Calculated properties

We ran r2SCAN+U shifted to the HSE06 gap on FeCr2Ti3(PO4)6 [P1] and found that its refractive index at 589 nm in a direction 47° from the b axis is 1.84, its n (λ = 589 nm, E nearly ⊥ bc) is 1.89 and its principal refractive index at 589 nm (axis inclined 18° to c) is 1.91.

We ran r2SCAN+U+rVV10 shifted to the HSE06 gap on Rb3PbCr2Br9 [Cm] and found that its principal refractive index at 589 nm (axis inclined 28° to c) is 2.26, its refractive index n at 28° from [100] (λ = 589 nm) is 2.49 and its index of refraction along b at a wavelength of 589 nm is 2.55.

We ran r2SCAN shifted to the HSE06 gap on orthorhombic Sr2BN2Cl [Pnma, #62] and found that its index of refraction along a at a wavelength of 589 nm is 1.85, its index of refraction along b at a wavelength of 589 nm is 1.82 and its c-axis refractive index at 589 nm is 1.97.

When orthorhombic Ca4BiSbS [Cmcm, #63] is calculated with r2SCAN shifted to the HSE06 gap with spin–orbit coupling, the index of refraction along a at a wavelength of 589 nm is 3.65, the index of refraction along b at a wavelength of 589 nm is 3.57 and the c-axis refractive index at 589 nm is 3.66.